First-principles data

formula	symmetry	functional	ΔH_f [eV/atom]
Mo3Zr2Si4	P2_1/c, #14	r2SCAN meta-GGA	-0.72